{"formula": "NaBaCrF6", "sg": "P312", "xc": "r²SCAN+U", "density of states effective mass for electrons [m0]": 9.6, "effective density of states for electrons at T = 300 K [per cm³]": 7.4e+20, "E(next same-spin CB) − E(lowest CB) [eV]": 0.01, "energy separation to the opposite-spin conduction band minimum [eV]": 0.89, "hole effective mass m_h* [m0]": 40, "DOS effective mass m*_DOS (holes) [m0]": 23}
{"formula": "K₃MnO₃", "sg": "No. 14", "xc": "r²SCAN+U", "distance to the convex hull [meV/atom]": 0.0, "density [g/cm^3]": 2.89}
{"formula": "CdAl₂SiO₆", "sg": "No. 15", "xc": "DFT-r2SCAN", "electron occupation of the 4d subshell per cadmium atom": 9.9, "Cd 4d-band center vs. VBM (occupied states) [eV]": -6.77, "electron occupation of the 3p subshell per aluminum atom": 0.7, "Al 3p-band center vs. VBM (occupied states) [eV]": -3.77, "electron occupation of the 3p subshell per silicon atom": 0.9, "Si 3p-band center vs. VBM (occupied states) [eV]": -4.61}
{"formula": "Y₂InSn", "sg": "No. 38", "xc": "DFT-r2SCAN", "N_4d(E_F) of Y in states/(eV·Y atom)": 1.01, "N_5s(E_F) of In in states/(eV·In atom)": 0.011, "N_5p(E_F) of In in states/(eV·In atom)": 0.34, "N_5s(E_F) of Sn in states/(eV·Sn atom)": 0.008, "N_5p(E_F) of Sn in states/(eV·Sn atom)": 0.20}
{"formula": "ZnCO3", "sg": "Pnma", "xc": "DFT-r2SCAN", "density of states effective mass for electrons [m0]": 2.5, "effective density of states for electrons at T = 300 K [per cm³]": 1e+20, "energy offset of the second conduction band from the first [eV]": 0.00, "hole effective mass m_h* [m0]": 3.9, "DOS effective mass m*_DOS (holes) [m0]": 11, "valence-band effective DOS at 300 K [per cm³]": 9.2e+20}
{"formula": "Na₂HfBr₆", "sg": "No. 162", "xc": "r²SCAN+rVV10 shifted to the HSE06 gap", "long-wavelength index of refraction": 1.86, "optical permittivity ε_opt": 3.46, "n at 589 nm": 1.91, "long-wavelength refractive-index anisotropy": 0.001, "birefringence Δn at 589 nm": 0.004, "constringence": 22}
{"formula": "C₄H₆ClN₃Zn", "sg": "No. 14", "xc": "r²SCAN + spin-orbit coupling", "SOC-induced valence-band spin splitting [meV]": 0.00, "valence-band spin-splitting constant [eV Å]": 0.00, "conduction-band spin splitting [meV]": 0.00, "spin-splitting strength α in the conduction band [eV Å]": 0.00}
{"formula": "Y₃Zr₂NbN₆", "sg": "No. 12", "xc": "DFT-r2SCAN", "ρλ product along the least favorable axis [×10⁻¹⁶ Ω m²]": 15.7}